Computed values

ZnNb4S8 in F-43m, no. 216 by r2SCAN meta-GGA → volume 19 A^3/atom